the insertion of AlBr into H3C-SiH3
functional: CCSD(T) (PySCF, basis: cc-pV(T+d)Z)
reaction energy: -63.40 kJ/mol

sample 2 of the contact of amorphous Co$_{0.50}$Si$_{0.50}$ on silicon with Si replaced by P at plane 2, site 2 (4 Si neighbours)
functional: HSE06 + SOC
segregation energy from the bulk: -1.23 eV
shift of the electron barrier: -0.450 eV